Computed values

With r²SCAN's harmonic phonons, we obtain for Na3LaO3 [Pm-3m] a fixed-lattice zero-point renormalisation (ZPR) of the bandgap using r2SCAN phonons of -390 meV and a ΔE$_{g}$(300 K) at fixed lattice parameters with r2SCAN phonons of -427 meV.